At the r2SCAN on HSE06 geometries level, a nearest-neighbor Se_As–V_Ga pair in zinc blende AsGa (charge -1, spin 1/2, about Cs symmetry, nucleus: As with 4 Ga at 2.45 to 2.49 Å, 4.17 Å from the atom with the most spin, mean of 2 alike) (remark: probably depends on the cell's size; the isotropic part lacks core polarization; in a test radical the isotropic part was over 25% off the all-electron value) shows an isotropic part of the ⁷⁵As hyperfine interaction of 24.4 MHz and a ⁷⁵As dipolar hyperfine coupling A_dip (A∥ = A_iso + 2A_dip) of 16.3 MHz.